Relaxed structures from a DFT study of one Re atom on free-standing monolayer 1T-SnS2 with one S vacancy in the upper face

They can include metastable forms and reference structures, such as a clean host or a free molecule. Learned potentials proposed many of the starting structures, and made any amorphous part.

A slab (ReS31Sn16, net moment 3 μB), relaxed in r2SCAN+rVV10:
48
Lattice="14.6204 0 0 -7.3102 12.6617 0 0 0 17" pbc="T T F"
S 0.299 2.223 6.225
S 7.297 8.233 7.303
S -5.531 11.529 7.284
S 3.721 2.17 7.442
S -1.991 5.338 7.352
S 1.957 5.382 7.38
S 5.505 11.613 7.449
S 5.459 5.219 7.536
S 9.153 5.205 7.531
S 3.635 8.436 7.506
S -3.638 8.458 7.518
S 0.002 8.5 7.477
S -1.802 11.631 7.478
S 1.843 11.64 7.516
S 7.307 2.092 7.562
S 11.018 2.103 7.597
Sn -0.02 3.984 7.883
Sn 1.537 1.196 8.164
Sn 7.312 10.297 8.573
Sn 5.438 7.33 8.94
Sn 9.168 7.345 8.92
Sn 5.411 1.029 9.033
Sn 9.114 1.05 9.03
Sn 12.77 0.963 8.975
Sn 3.625 4.211 9.032
Sn 7.301 4.188 9.013
Sn 10.984 4.231 9.037
Sn -1.76 7.411 9.005
Sn 1.748 7.375 9.011
Sn 3.615 10.518 8.963
Sn -3.628 10.611 8.958
Sn -0.014 10.563 8.974
Re 0.043 2.535 10.045
S 5.581 9.549 10.297
S 9.018 9.582 10.277
S -3.762 12.656 10.312
S -3.666 6.373 10.434
S -0.02 6.369 10.371
S 7.315 6.363 10.398
S -1.858 9.528 10.434
S 1.835 9.52 10.442
S 5.495 3.157 10.481
S 9.15 3.16 10.487
S 3.658 6.374 10.452
S 3.687 12.608 10.452
S -0.006 12.652 10.465
S 1.99 3.233 10.762
S -1.888 3.366 10.775

A slab (ReS31Sn16, net moment 3 μB), relaxed in r2SCAN+rVV10:
48
Lattice="14.6204 0 0 -7.3102 12.6617 0 0 0 17" pbc="T T F"
S -5.451 11.491 6.512
S -0.132 2.14 6.93
S 3.853 2.14 6.931
S 9.17 4.994 6.865
S -1.805 5.226 7.046
S 5.526 5.225 7.047
S -3.625 8.341 6.986
S 7.344 8.339 6.984
S 7.341 1.957 7.109
S 10.999 1.957 7.108
S 1.86 5.227 7.056
S 0.038 8.388 7.101
S 3.683 8.388 7.101
S -1.857 11.516 7.227
S 1.86 11.504 7.191
S 5.577 11.516 7.225
Sn 1.861 0.906 7.615
Sn 9.17 7.085 8.123
Sn 7.331 4.108 8.491
Sn 11.01 4.108 8.491
Sn 0.003 4.196 8.509
Sn 3.717 4.195 8.51
Sn -1.801 7.341 8.533
Sn 5.521 7.341 8.533
Sn 9.171 0.942 8.617
Sn 5.547 0.975 8.623
Sn 12.795 0.975 8.619
Sn 1.86 7.326 8.562
Sn -3.796 10.433 8.587
Sn 7.517 10.432 8.583
Sn 0.001 10.454 8.66
Sn 3.719 10.453 8.66
S 7.461 6.306 9.864
S 10.881 6.306 9.863
S 9.171 3.122 9.978
S 5.548 3.154 10.015
S 12.794 3.152 10.013
S 0.003 6.254 10.009
S 3.717 6.253 10.009
S -1.762 9.313 10.085
S 5.483 9.313 10.084
S 1.86 9.401 10.073
S 0.046 12.596 10.116
S 3.677 12.597 10.115
Re 1.86 1.077 10.197
S 1.859 3.296 10.259
S 3.825 0.16 10.488
S 14.518 0.153 10.483

A slab (ReS31Sn16, net moment 1 μB), relaxed in r2SCAN+rVV10:
48
Lattice="14.6204 0 0 -7.3102 12.6617 0 0 0 17" pbc="T T F"
S -0.17 2.341 6.681
S -5.371 11.351 6.68
S 3.801 2.199 6.965
S -1.896 5.315 7.143
S -3.659 8.368 7.142
S 9.08 5.247 7.228
S 1.827 5.293 7.227
S 0.021 8.457 7.249
S -1.817 11.605 7.226
S 7.334 2.092 7.281
S 5.475 5.312 7.281
S 5.439 11.586 7.339
Sn 1.707 0.99 7.356
S 11.05 2.032 7.392
S 3.66 8.453 7.359
S 7.281 8.56 7.391
S 1.837 11.612 7.359
Sn -0.094 4.211 8.521
Sn -3.714 10.482 8.519
Sn 5.462 1.031 8.64
Sn 3.62 4.222 8.64
Sn 7.282 4.209 8.716
Sn 10.937 4.214 8.684
Sn -1.841 7.383 8.658
Sn 9.114 7.372 8.683
Sn 9.167 1.045 8.821
Sn 1.814 7.403 8.765
Sn 5.485 7.424 8.821
Sn 0.004 10.538 8.765
Sn 3.69 10.576 8.838
Sn 12.954 1.016 8.909
Sn 7.352 10.717 8.908
Re 1.096 0.636 9.868
S 1.599 2.896 10.021
S -4.004 12.605 10.02
S 5.33 3.082 10.121
S -0.027 6.283 10.104
S 10.936 6.319 10.115
S -1.886 9.504 10.103
S 7.21 0.01 10.21
S 9.085 3.183 10.209
S -1.836 3.349 10.156
S 3.609 6.246 10.211
S 7.295 6.284 10.209
S -5.332 9.405 10.154
S 10.977 0.013 10.32
S 1.817 9.495 10.254
S 5.496 9.507 10.32

A slab (ReS31Sn16, net moment 5 μB), relaxed in r2SCAN+rVV10:
48
Lattice="14.6204 0 0 -7.3102 12.6617 0 0 0 17" pbc="T T F"
S -0.068 2.304 6.8
S 5.284 11.557 6.797
Re 12.73 1.086 6.915
S 10.804 2.202 6.974
S -5.376 11.543 7.105
S 3.664 2.118 7.198
S 7.302 2.092 7.212
S -1.821 5.286 7.228
S 1.812 5.296 7.166
S 5.496 5.266 7.17
S 9.149 5.29 7.212
S -3.656 8.433 7.23
S 3.627 8.442 7.162
S 7.309 8.427 7.193
S -0.021 8.451 7.202
S -1.824 11.611 7.229
S 1.818 11.596 7.224
Sn 1.848 1.04 8.637
Sn 3.655 4.23 8.64
Sn 7.307 4.221 8.647
Sn 1.816 7.391 8.635
Sn 5.474 7.381 8.635
Sn 7.337 10.538 8.626
Sn 9.117 1.013 8.703
Sn 5.474 1.057 8.691
Sn 0.022 4.289 8.707
Sn 10.992 4.258 8.703
Sn -1.837 7.413 8.695
Sn 9.132 7.39 8.689
Sn -0.029 10.545 8.694
Sn 3.604 10.499 8.698
Sn -3.671 10.56 8.68
Sn 13.247 0.789 9.545
S 9.176 3.142 10.104
S 5.495 3.173 10.125
S 1.82 3.299 10.15
S 3.663 6.33 10.087
S 7.309 6.317 10.123
S 0.005 6.371 10.144
S 5.371 9.446 10.138
S 1.797 9.471 10.141
S 7.31 0.014 10.168
S -1.781 3.239 10.203
S 10.952 6.322 10.169
S -5.478 9.493 10.161
S -1.861 9.515 10.163
S 3.609 12.581 10.201
S -3.648 12.656 10.164

A slab (ReS31Sn16, net moment 3 μB), relaxed in r2SCAN+rVV10:
48
Lattice="14.6204 0 0 -7.3102 12.6617 0 0 0 17" pbc="T T F"
Re 14.441 0.107 6.047
S -5.685 11.727 6.323
S -0.05 1.946 7.108
S 5.604 11.739 7.113
S 3.693 2.131 7.836
S -3.637 8.207 7.763
S 7.317 8.406 7.837
S -1.611 11.717 7.763
S 7.349 2.113 7.922
S 10.944 2.129 7.924
S 9.16 5.25 7.922
S 5.461 5.295 7.874
S 0.033 8.428 7.92
S -1.731 5.193 7.984
S 1.775 5.262 7.968
S 3.647 8.503 7.969
S 1.953 11.574 7.984
Sn -3.732 10.602 9.132
Sn 1.896 0.97 9.273
Sn 5.501 1.049 9.335
Sn 12.817 1.048 9.291
Sn 3.677 4.208 9.333
Sn -1.873 7.425 9.335
Sn 5.51 7.382 9.334
Sn 9.158 7.382 9.336
Sn 7.424 10.543 9.274
Sn -0.051 10.581 9.335
Sn 9.145 1.07 9.415
Sn 7.318 4.222 9.378
Sn 10.961 4.217 9.415
Sn 1.835 7.388 9.395
Sn -0.006 4.401 9.651
Sn 3.501 10.476 9.651
S -1.936 9.565 10.702
S 3.717 0.124 10.836
S 1.799 3.107 10.776
S 5.48 3.168 10.81
S -3.634 6.322 10.838
S 3.667 6.33 10.82
S 7.312 6.341 10.811
S 9.067 9.39 10.837
S 5.524 9.559 10.777
S 0.024 12.658 10.838
S 11.02 0.013 10.871
S 12.813 3.121 10.872
S 9.161 3.158 10.885
S -0.023 6.472 10.953
S 1.699 9.455 10.953

A slab (ReS31Sn16, net moment 1 μB), relaxed in r2SCAN+rVV10:
48
Lattice="14.6204 0 0 -7.3102 12.6617 0 0 0 17" pbc="T T F"
S -0.002 2.247 6.742
S -2.044 5.407 6.796
S 2.041 5.408 6.796
S -0.002 8.502 6.917
S -5.411 11.546 6.942
S 5.408 11.546 6.943
S 7.309 8.364 7.034
S -3.7 8.458 7
S 3.697 8.459 7
S -1.843 11.636 7.05
S 1.839 11.635 7.05
S 3.666 2.077 7.115
S 7.308 2.111 7.116
S 10.95 2.076 7.115
S 5.49 5.217 7.123
S 9.127 5.217 7.124
Sn -0.001 4.568 7.717
Sn 1.955 0.846 8.431
Sn 12.662 0.847 8.432
Sn -1.838 7.447 8.398
Sn 1.835 7.447 8.397
Sn 7.309 10.447 8.418
Sn 5.469 7.349 8.536
Sn 9.149 7.349 8.537
Sn -3.629 10.508 8.503
Sn 3.626 10.508 8.503
Sn -0.002 10.554 8.461
Sn 5.505 1.042 8.58
Sn 9.11 1.041 8.58
Sn 3.649 4.198 8.613
Sn 7.308 4.195 8.617
Sn 10.968 4.198 8.613
Re -0.002 2.477 9.221
S -0.001 6.317 9.69
S -1.817 9.472 9.937
S 1.814 9.473 9.937
S 7.309 6.339 10.022
S -3.621 6.384 9.966
S 3.617 6.385 9.965
S -5.447 9.474 9.975
S 5.443 9.475 9.975
S -3.632 12.575 10.023
S -0.003 12.628 10.019
S 3.627 12.575 10.022
S 5.496 3.127 10.074
S 9.121 3.126 10.073
S -1.759 3.418 10.258
S 1.757 3.416 10.258

A slab (ReS31Sn16, net moment 3 μB), relaxed in r2SCAN+rVV10:
48
Lattice="14.6204 0 0 -7.3102 12.6617 0 0 0 17" pbc="T T F"
S 3.758 2.15 6.209
S -1.858 5.418 6.213
S 1.872 5.415 6.209
S -5.415 11.581 6.215
S 7.351 2.22 6.306
S 9.121 5.344 6.337
S -3.638 8.499 6.274
S 0.046 8.522 6.273
S 3.729 8.492 6.306
S 7.32 8.464 6.338
S -1.776 11.677 6.274
S 1.877 11.682 6.296
S 5.488 5.326 6.391
S -0.149 2.071 6.582
S 11.163 2.106 6.553
S 5.537 11.85 6.554
Sn 1.975 0.998 7.55
Sn -0.017 4.449 7.548
Sn 5.545 1.123 7.746
Sn -1.798 7.486 7.717
Sn 1.877 7.477 7.746
Sn -3.595 10.598 7.718
Sn 0.062 10.635 7.722
Sn 9.135 1.163 7.765
Sn 3.675 4.279 7.801
Sn 10.926 4.313 7.806
Sn 9.165 7.449 7.786
Sn 7.329 10.542 7.807
Sn 3.707 10.566 7.765
Re 12.862 1.142 7.926
Sn 7.327 4.286 7.86
Sn 5.507 7.438 7.86
S 0.027 0.135 9.181
S 3.712 0.078 9.188
S 7.341 0.065 9.221
S 11.033 0.086 9.205
S -1.738 3.192 9.18
S -3.603 6.434 9.23
S 0.055 6.413 9.187
S -5.409 9.56 9.231
S -1.787 9.567 9.198
S 1.859 9.56 9.221
S 5.53 3.17 9.287
S 9.117 3.259 9.331
S 3.642 6.44 9.286
S 7.349 6.4 9.295
S 5.512 9.502 9.331
Sn 12.822 1.121 10.791

A slab (ReS31Sn16, net moment 3 μB), relaxed in r2SCAN+rVV10:
48
Lattice="14.6204 0 0 -7.3102 12.6617 0 0 0 17" pbc="T T F"
S 3.693 2.146 6.54
S 7.298 8.39 6.539
S -5.5 11.616 6.534
S -0.09 2.054 6.584
S 7.267 2.145 6.636
S -1.884 5.322 6.581
S 1.855 5.312 6.586
S 5.467 5.284 6.639
S 9.086 5.296 6.636
S 3.638 8.4 6.586
S -3.694 8.456 6.614
S -0.023 8.454 6.605
S -1.86 11.632 6.615
S 1.759 11.632 6.582
S 5.487 11.714 6.585
S 11.054 2.059 6.781
Re 12.795 1.055 7.817
Sn 1.857 1.121 7.886
Sn 7.268 10.492 7.885
Sn 0.008 4.255 7.978
Sn 3.63 10.528 7.978
Sn 5.455 1.073 8.081
Sn 9.057 1.102 8.121
Sn 3.639 4.24 8.09
Sn 7.276 4.24 8.136
Sn 10.884 4.268 8.12
Sn -1.844 7.388 8.056
Sn 1.8 7.402 8.079
Sn 5.458 7.39 8.09
Sn 9.108 7.4 8.08
Sn -3.673 10.562 8.061
Sn -0.01 10.565 8.056
S 11.201 0.051 9.325
S 12.867 2.937 9.325
S 3.539 0.03 9.493
S 1.822 3.098 9.516
S -0.012 6.324 9.518
S -1.848 9.508 9.526
S 1.828 9.51 9.518
S 5.539 9.534 9.516
S 9.053 9.582 9.492
S 7.253 -0.001 9.568
S 5.427 3.169 9.562
S 9.037 3.224 9.64
S 3.625 6.348 9.559
S -3.683 6.38 9.568
S 7.279 6.377 9.561
Sn 13.554 0.617 10.466

A slab (ReS31Sn16, net moment 3 μB), relaxed in r2SCAN+rVV10:
48
Lattice="14.6204 0 0 -7.3102 12.6617 0 0 0 17" pbc="T T F"
Sn 1.83 1.107 5.951
S -5.443 11.394 6.971
S 3.809 2.261 7.098
S 7.277 8.292 7.087
S 9.084 5.279 7.243
S 3.629 8.409 7.195
S -1.82 11.605 7.205
S 1.77 11.669 7.213
S 5.521 11.766 7.208
S 7.23 2.127 7.27
S 1.795 5.291 7.315
S 5.398 5.262 7.306
S -3.653 8.439 7.288
S 0.002 8.439 7.263
S 10.945 2.107 7.357
S -1.833 5.247 7.378
S 0.014 2.004 7.587
Sn 7.326 10.405 8.333
Re 12.741 1.117 8.371
Sn 3.638 10.525 8.577
Sn 5.327 1.021 8.741
Sn 8.982 1.098 8.719
Sn 7.233 4.222 8.74
Sn 10.864 4.303 8.739
Sn -1.832 7.396 8.749
Sn 5.442 7.363 8.698
Sn 9.125 7.391 8.693
Sn -3.639 10.638 8.718
Sn -0.023 10.565 8.696
Sn 3.565 4.179 8.838
Sn 1.812 7.407 8.753
Sn 0.137 4.251 8.934
S 11.133 0.08 9.9
S 12.778 2.959 10.006
S 5.593 9.595 10.032
S 9.016 9.609 10.042
S 1.862 9.557 10.141
S -3.707 12.632 10.115
S 5.458 3.15 10.207
S 9.085 3.195 10.222
S 3.664 6.419 10.213
S 7.295 6.374 10.163
S 10.906 6.364 10.23
S -1.832 9.499 10.176
S -0.033 12.658 10.183
S -0.028 6.416 10.266
S 1.883 3.31 10.383
Sn 13.422 0.654 11.049

A slab (ReS31Sn16, net moment 3 μB), relaxed in r2SCAN+rVV10:
48
Lattice="14.6204 0 0 -7.3102 12.6617 0 0 0 17" pbc="T T F"
S 3.739 2.286 6.074
S -5.537 11.442 6.079
S 7.333 2.189 6.206
S -3.641 8.415 6.223
S -1.837 11.651 6.151
S 1.818 11.674 6.248
S 1.75 5.322 6.33
S 5.48 5.335 6.279
S 9.173 5.281 6.279
S 7.281 8.427 6.273
S 0.007 8.481 6.27
S 3.657 8.466 6.262
S -1.699 5.278 6.396
S 11.276 2.058 6.608
S 5.517 11.9 6.637
Sn 1.645 1.183 7.232
Sn 5.397 1.112 7.596
Sn -3.711 10.629 7.581
Sn 9.064 1.123 7.685
Sn 7.302 4.249 7.74
Sn 3.641 4.255 7.717
Sn 9.142 7.403 7.718
Sn -1.845 7.481 7.74
Sn -0.027 10.631 7.661
Sn 10.958 4.28 7.794
Sn 5.49 7.39 7.78
Sn 1.844 7.475 7.751
Sn 3.651 10.503 7.761
Sn 7.322 10.491 7.756
Re 12.753 1.008 8.144
Sn 0.078 4.499 8.069
S 3.421 0.158 8.895
S 7.217 0.065 9.119
S 5.458 3.17 9.146
S -1.889 9.634 9.123
S 10.983 0.006 9.212
S 9.098 3.169 9.239
S 1.866 3.267 9.224
S 7.345 6.323 9.213
S -3.653 6.389 9.222
S 3.638 6.363 9.201
S -5.438 9.503 9.163
S 1.778 9.56 9.203
S -1.755 3.154 9.264
S 5.495 9.417 9.273
S 7.238 12.616 9.323
S -0.005 6.585 9.354
Sn 12.849 0.982 10.926

A slab (ReS31Sn16, net moment 3 μB), relaxed in r2SCAN+rVV10:
48
Lattice="14.6204 0 0 -7.3102 12.6617 0 0 0 17" pbc="T T F"
S 3.784 2.202 6.5
S -0.096 1.988 6.645
S 1.842 5.293 6.628
S 3.631 8.37 6.641
S -5.49 11.6 6.618
S 1.735 11.619 6.614
S 5.43 11.656 6.607
S 7.281 2.177 6.66
S -1.895 5.289 6.669
S 5.503 5.345 6.7
S 9.097 5.34 6.736
S -3.696 8.447 6.712
S -0.042 8.422 6.659
S -1.868 11.624 6.662
S 11.034 2.054 6.834
S 7.302 8.55 6.763
Re 12.76 1.004 7.823
Sn 1.986 1.15 7.793
Sn 0.015 4.211 8.043
Sn 3.602 10.501 8.004
Sn 5.486 1.078 8.099
Sn 9.027 1.101 8.139
Sn 3.667 4.273 8.113
Sn -1.848 7.375 8.14
Sn 1.792 7.383 8.128
Sn -0.022 10.549 8.094
Sn -3.679 10.557 8.143
Sn 7.29 4.273 8.196
Sn 10.89 4.266 8.205
Sn 5.474 7.439 8.19
Sn 9.095 7.449 8.214
Sn 7.237 10.691 8.203
S 11.135 0.035 9.339
S 12.894 2.841 9.379
S 3.55 0.069 9.504
S 1.864 3.059 9.504
S 7.251 0.007 9.602
S 5.438 3.171 9.583
S -0.008 6.289 9.576
S 3.616 6.336 9.613
S -1.831 9.512 9.593
S 1.808 9.502 9.557
S 9.045 3.209 9.689
S -3.663 6.358 9.662
S 7.272 6.379 9.669
S 5.416 9.527 9.659
S -5.49 9.575 9.66
Sn 13.448 0.414 10.5

A slab (ReS31Sn16, net moment 3 μB), relaxed in r2SCAN+rVV10:
48
Lattice="14.6204 0 0 -7.3102 12.6617 0 0 0 17" pbc="T T F"
S -0.003 2.281 6.683
S -5.277 11.385 6.96
S 5.273 11.385 6.961
S 3.792 2.151 7.183
S 10.825 2.151 7.184
S 7.308 2.122 7.313
S -1.894 5.402 7.251
S 1.89 5.403 7.251
S -3.665 8.384 7.279
S -0.002 8.441 7.31
S 3.661 8.384 7.279
S -1.796 11.603 7.283
S 1.791 11.603 7.283
S 5.479 5.262 7.38
S 9.137 5.262 7.38
S 7.308 8.485 7.442
Sn 2.076 0.741 8.263
Sn 12.541 0.741 8.264
Sn -0.002 4.758 8.685
Sn -3.651 10.485 8.684
Sn 3.646 10.485 8.684
Sn 5.521 1.041 8.754
Sn 9.095 1.041 8.755
Re -0.002 2.208 8.837
Sn 3.611 4.176 8.807
Sn 7.308 4.212 8.836
Sn 11.005 4.176 8.807
Sn 5.489 7.372 8.845
Sn 9.127 7.372 8.845
Sn -1.887 7.482 8.784
Sn 1.882 7.482 8.784
Sn -0.002 10.559 8.753
Sn 7.308 10.648 8.896
S -3.74 12.654 10.1
S 3.734 12.653 10.1
S -1.848 9.557 10.234
S 1.843 9.557 10.234
S 7.308 0.005 10.252
S 5.455 3.112 10.256
S 9.162 3.112 10.256
S -1.668 3.253 10.252
S 1.663 3.254 10.252
S -3.623 6.291 10.263
S 3.619 6.291 10.263
S 7.308 6.301 10.317
S -0.002 6.536 10.304
S -5.35 9.442 10.276
S 5.346 9.442 10.276

A slab (ReS31Sn16, net moment 3 μB), relaxed in r2SCAN+rVV10:
48
Lattice="14.6204 0 0 -7.3102 12.6617 0 0 0 17" pbc="T T F"
S 0.454 2.27 6.021
S 5.446 11.453 6.724
S 10.527 2.178 6.858
S 7.313 8.223 6.97
S 1.668 11.558 7.076
S 9.081 5.227 7.215
S -3.621 8.366 7.209
S 3.625 8.372 7.172
S -5.52 11.707 7.21
S 7.074 2.095 7.254
S -1.754 4.935 7.321
S 0.036 8.34 7.305
S -1.908 11.628 7.27
S 5.384 5.207 7.353
S 3.525 2.192 7.579
Sn 12.532 1.063 7.739
S 1.836 5.237 7.674
Re -0.423 3.057 7.797
Sn 7.325 10.347 8.149
Sn 3.622 10.575 8.41
Sn 9.008 1.036 8.516
Sn 9.175 7.325 8.633
Sn 5.505 7.383 8.648
Sn 7.28 4.203 8.726
Sn 10.896 4.161 8.702
Sn -1.808 7.272 8.728
Sn -3.699 10.548 8.691
Sn -0.064 10.516 8.669
Sn 1.894 7.447 8.839
Sn 5.382 1.044 8.863
Sn 1.629 1.234 8.967
Sn 3.717 4.274 9.083
S 11.186 0.093 9.66
Sn 0.376 4.374 9.885
S 5.609 9.722 9.852
S 12.734 2.987 10
S 9.002 9.508 9.971
S 9.102 3.075 10.111
S 7.335 6.389 10.129
S -1.862 9.444 10.134
S 1.909 9.634 10.105
S 0.04 12.622 10.139
S 10.923 6.295 10.167
S 3.808 6.552 10.332
S -3.685 12.565 10.28
S 5.605 3.171 10.357
S 0.029 6.656 10.562
S 2.259 3.354 10.979

A slab (ReS31Sn16, net moment 3 μB), relaxed in r2SCAN+rVV10:
48
Lattice="14.6204 0 0 -7.3102 12.6617 0 0 0 17" pbc="T T F"
S -0.252 2.272 6.213
S 7.298 8.258 7.392
S 10.863 2.421 7.5
S -2.196 5.232 7.474
S -3.674 8.394 7.521
S 0.04 8.424 7.531
S 3.674 8.439 7.543
S -5.464 11.582 7.467
S -1.81 11.625 7.536
S 1.868 11.615 7.524
S 5.512 11.608 7.486
S 7.307 2.126 7.609
S 5.433 5.209 7.627
S 9.011 5.294 7.644
S 3.561 2.095 7.727
S 1.913 5.295 7.667
Re -1.451 2.952 7.757
Sn 7.311 10.363 8.616
Sn -3.637 10.519 8.942
Sn 9.238 1.057 9.024
Sn -1.814 7.337 8.971
Sn 1.869 7.419 9.034
Sn 5.465 7.36 9.032
Sn 9.102 7.398 9.035
Sn 0.03 10.544 8.977
Sn 3.705 10.569 8.966
Sn 5.511 1.038 9.058
Sn 7.247 4.211 9.113
Sn 3.675 4.222 9.168
Sn 10.749 4.34 9.23
Sn 1.834 0.973 9.291
Sn 0.232 4.23 9.314
Sn 13.238 0.843 9.429
S -1.815 9.46 10.415
S 5.602 9.57 10.372
S 9.037 9.596 10.361
S 12.613 3.273 10.529
S 0.006 6.364 10.52
S 7.278 6.377 10.534
S 1.863 9.522 10.461
S 0.066 12.636 10.463
S 3.735 12.622 10.487
S 5.478 3.126 10.591
S 9.035 3.15 10.597
S 3.685 6.395 10.564
S -3.725 6.457 10.566
S -3.566 12.534 10.554
S 1.935 3.264 10.787

A slab (ReS31Sn16, net moment 3 μB), relaxed in r2SCAN+rVV10:
48
Lattice="14.6204 0 0 -7.3102 12.6617 0 0 0 17" pbc="T T F"
S -0.231 1.98 6.052
S 3.622 2.141 7.338
S 1.926 5.391 7.279
S 7.275 8.371 7.345
S -5.497 11.544 7.319
S 5.488 5.289 7.41
S 9.142 5.289 7.43
S -1.931 5.401 7.355
S -3.688 8.471 7.436
S 0.008 8.526 7.444
S -1.807 11.63 7.417
S 7.383 2.096 7.451
S 11.203 2.12 7.536
S 3.674 8.586 7.532
S 1.947 11.634 7.615
Re 13.578 1.726 7.989
S 5.654 12.162 8.288
Sn 0.083 4.221 8.592
Sn 1.695 1.211 8.711
Sn 7.404 10.39 8.713
Sn -3.678 10.606 8.842
Sn 5.45 1.088 8.852
Sn 3.659 4.248 8.851
Sn 7.319 4.216 8.881
Sn 10.984 4.233 8.891
Sn -1.844 7.407 8.869
Sn 1.804 7.39 8.868
Sn 5.455 7.373 8.906
Sn 9.159 7.351 8.9
Sn 9.228 1.094 9.014
Sn -0.026 10.592 8.958
Sn 3.582 10.528 9.248
S 3.47 0.077 10.241
S 12.879 2.801 10.204
S -0.034 6.204 10.224
S 5.474 3.184 10.318
S 1.888 3.313 10.303
S 3.642 6.357 10.341
S 7.312 6.353 10.349
S 9.087 9.542 10.337
S 7.225 0.044 10.377
S 9.134 3.208 10.4
S -3.656 6.339 10.386
S -1.888 9.525 10.356
S 5.603 9.496 10.413
S 1.708 9.386 10.479
S 3.308 12.535 10.847
Sn 13.102 0.405 10.948

A slab (ReS31Sn16, net moment 3 μB), relaxed in r2SCAN+rVV10:
48
Lattice="14.6204 0 0 -7.3102 12.6617 0 0 0 17" pbc="T T F"
S -0.002 2.266 6.774
S -2.044 5.415 6.81
S 2.04 5.415 6.81
S -0.002 8.499 6.95
S -5.378 11.505 6.985
S 5.374 11.505 6.986
S 3.651 2.106 7.136
S 7.308 2.12 7.145
S 10.966 2.106 7.137
S 5.517 5.282 7.138
S 9.099 5.282 7.138
S -3.703 8.449 7.055
S 3.699 8.449 7.055
S -1.838 11.634 7.095
S 1.834 11.634 7.095
S 7.308 8.55 7.286
Sn -0.002 4.563 7.735
Sn 1.926 0.795 8.421
Sn 12.69 0.794 8.422
Sn -1.838 7.461 8.43
Sn 1.834 7.461 8.429
Sn -0.002 10.566 8.498
Sn 5.496 1.039 8.604
Sn 9.12 1.039 8.605
Sn 3.679 4.23 8.554
Sn 7.308 4.213 8.635
Sn 10.937 4.23 8.555
Sn 5.485 7.395 8.628
Sn 9.131 7.395 8.628
Sn -3.649 10.506 8.554
Sn 3.645 10.505 8.555
Sn 7.308 10.616 8.878
Re -0.003 2.474 9.267
S -0.002 6.29 9.704
S -3.589 6.318 9.98
S 3.585 6.317 9.979
S -1.794 9.479 9.971
S 1.79 9.478 9.971
S 5.464 3.146 10.066
S 9.152 3.146 10.066
S 7.308 6.306 10.094
S -3.653 12.599 10.051
S 3.648 12.599 10.051
S -0.002 12.652 10.055
S 1.856 3.203 10.225
S 12.76 3.204 10.226
S -5.303 9.387 10.152
S 5.298 9.386 10.152
